Computed values

Calculations on Ti-doped 3C-SiC (F-43m) with 3.12% of the Si sites substituted (1.5×10²¹ cm⁻³) (neutral dopants arranged periodically, fixed undoped r2SCAN cell, without spin-orbit interaction) with r2SCAN meta-GGA (remark: not checked against measurements) yield a number of free carriers per dopant in the host's bands of 0.00.

With harmonic transition-state theory on RPBE//rev-vdW-DF2, we obtain for the reaction Al(N(CH3)2)3* → Al(N(CH3)2)2* + N(CH3)2* on Al-terminated RuAl(100) precovered with 1.9 acac per nm² (1.61 nm² cell, acac: acetylacetonate) (remark: the barrier may be far too high, as the path may not begin at the reactant's lowest pose; the layer rearranges into a higher form than its reference, and a lower one may exist; may be too fast, as any rise to the separated fragments isn't counted) a log10 of the reaction probability per collision from the gas (300 °C, if the layer doesn't block it) of -16.8.

Calculations on the NbOI2-type TiOI2 monolayer (paraelectric phase, on the ferroelectric lattice) with HSE06 on r2SCAN+rVV10 geometries (remark: not checked against measurements) yield an energy relative to the polar form of 332.17 meV per 8-atom cell.

With RPBE on r2SCAN geometries, we obtain for Au on Ti's site in amorphous Ti38B25N37 (mean over sites) (remark: not checked against measurements; a learned potential made the glass; some hops differ from the host atom's; sites were chosen for an easy hop of the host's atom) a binding energy to a neighbouring Ti vacancy (positive if they attract) of 0.03 eV.

With rev-vdW-DF2, we obtain for Al at the Ru(0001)/bilayer graphene coincidence interface (one solute atom in 0.82 nm², cells matched 13:16 at the surfaces, in-plane twist 13.9°, graphene strains -1% and -1%) (remark: not checked against measurements; an idealized interface, with no sites tried inside the graphene) a segregation energy from a substitutional site in bulk Ru (negative if bound) (most stable site) of -0.94 eV.

With r2SCAN meta-GGA, we obtain for a Zn atom (bonded to 5 O; to 4 O without the defect; 3.28 Å from the defect) at interstitial H (charge -1; as H on metal; nearest metals Ga at 1.5 Å, Ga at 2.4 Å, Ga at 2.6 Å, Ga at 3.0 Å and Ga at 3.1 Å) in gallium zinc oxide (amorphous, 5 Ga per 1 Zn) (remark: not checked against measurements; a learned potential made the glass; usually not the lowest form at this charge; without the cell's charged background, about 0.2 eV higher per unit of positive charge; with the core hole its sign may differ) an initial-state Zn 1s binding-energy shift (relative to its element's mean in the defect-free film) of -0.09 eV and an initial-state Zn 1s binding-energy shift (relative to the same atom without the defect) of -0.13 eV.

Calculations on H_i–Ti_Hf in ordered Hf0.5Zr0.5O2 (space group Pc) (polar orthorhombic phase, Hf and Zr in alternate (001) planes, charge 0, spin 1/2, about C1 symmetry, nucleus: Zr with 7 O at 2.04 to 2.26 Å, 3.33 Å from the atom with the most spin) with DD-PBE0 on HSE06 geometries (remark: hardly checked against measurements for such a metal; the isotropic part is numerically unsure by about 3 MHz; the isotropic part lacks core polarization) yield an isotropic ⁹¹Zr hyperfine coupling a of -4.63 MHz.

With DD-PBE0 on HSE06 geometries, we obtain for Na_i–N_O in alpha-quartz silicon dioxide (space group P3_221) (charge +1, spin 1/2, about C1 symmetry, nucleus: Na with 5 O at 2.16 to 2.53 Å and 1 N at 2.43 Å, part of the defect, 2.43 Å from the atom with the most spin) a quadrupole coupling eQVzz/h of ²³Na of -4.92 MHz and a net spin on the atom (in its Voronoi cell) of -0.001 electrons.

With r2SCAN meta-GGA, we obtain for a Zn atom (bonded to 5 O; 2.68 Å from the defect) at an O vacancy (charge +2; the missing O was bonded to 2 In and 2 Zn; nearest metals In at 2.4 Å, In at 2.7 Å, Zn at 2.7 Å, Zn at 2.7 Å and Zn at 2.7 Å) in indium zinc oxide (amorphous, 1 In per 1 Zn) (remark: such values missed their lab check; a learned potential made the glass) a quadrupole coupling C_Q of ⁶⁷Zn of 18.7 MHz and a field-gradient asymmetry η of 0.66.

Calculations on an ordered monolayer of the amine C8H19N (R-NH2 → RNH2*, R = octyl) on pristine (10-10) face of AlN (4.32 molecules/nm², 2 per cell) with rev-vdW-DF2 (remark: this kind of calculation missed its lab check; protons moved, so the layer isn't quite the equation's product) yield a monolayer thickness (from the uncoated surface's top atom to the molecules', not counting H) of 9.8 Å.

Calculations on hydrolytic cleavage of the Si-O linkage of Si(C6H5)(OH)2-OSiH3 by H3O⁺(aq) (cluster model, low-k film or silane monolayer) (microsolvated by 3 extra waters, 1 mol/L etchant, associative route) with ωB97M-V/SMD//B3LYP-D4 (remark: this method missed its lab check; probably too high, as the hydronium must stay beside the bond) yield a Gibbs energy of the reactant complex relative to the separated reactants (25 °C) of 29.9 kJ/mol, a Gibbs energy of the first transition state relative to the separated reactants (Si-O forms and H transfer, 25 °C) of 79.7 kJ/mol, a Gibbs energy of the intermediate relative to the separated reactants (adduct, 25 °C) of 76.1 kJ/mol, a Gibbs energy of the second transition state relative to the separated reactants (Si-O breaks and H transfer, 25 °C) of 76.4 kJ/mol and a Gibbs energy of the product complex relative to the separated reactants (25 °C) of 49.9 kJ/mol.

With RPBE on r2SCAN geometries, we obtain for solute Ge atoms in cubic hafnium monocarbide (space group Fm-3m) (chemical potentials bounded by the elemental phases or spontaneous vacancy formation, competing compounds not considered) (remark: not checked against measurements) an equilibrium activation energy of diffusion as an interstitial, from its most stable site (Hf-rich) of 7.23 eV and an equilibrium activation energy of diffusion as an interstitial, from its most stable site (C-rich) of 6.11 eV.

With rev-vdW-DF2, we obtain for an adlayer of tmeda on Al-terminated Ni2Al3(10-11) (1.93 nm² cell, tmeda: tetramethylethylenediamine) (remark: not checked against measurements) a mean adsorption energy per adsorbate (negative if bound) (0.5 per nm²) of -1.71 eV, a mean adsorption energy per adsorbate (negative if bound) (1.0 per nm²) of -1.61 eV, a mean adsorption energy per adsorbate (negative if bound) (1.6 per nm²) of -1.43 eV and a mean adsorption energy per adsorbate (negative if bound) (2.1 per nm²) of -1.26 eV.

With harmonic transition-state theory on r2SCAN+rVV10//rev-vdW-DF2, we obtain for the Al(CH3)F* fragmentation step giving AlF* + CH3* on an Rh(100) slab (remark: the same calculation in rev-vdW-DF2 missed its lab check on barriers; no saddle was found on the path) a log10 of the forward rate constant in s⁻¹ (200 °C) of 12.9, a log10 of the forward rate constant in s⁻¹ (300 °C) of 13.0, a log10 of the forward rate constant in s⁻¹ (400 °C) of 13.1 and a log10 of the backward rate constant in s⁻¹ (300 °C, per site at unit coverages) of 8.3.

With r2SCAN meta-GGA, we obtain for vacancy-mediated Ir diffusion in cubic zirconium mononitride (space group Fm-3m) (replacing nitrogen, with a nitrogen-site vacancy as its partner) (remark: not checked against measurements) a solute-vacancy binding energy (positive if they attract) of 0.02 eV.

Calculations on Bi segregated to the coincidence interface between Mo(001) and TiN(001) (solute on the most open Mo site, one per 0.79 nm², 8:9 cell match, 45° rotation, TiN strain -0.7% and -0.7%) with r2SCAN meta-GGA (remark: not checked against measurements; an idealized interface, with no sites tried inside the TiN) yield a segregation energy from a substitutional site in bulk Mo (negative if bound) of -0.82 eV.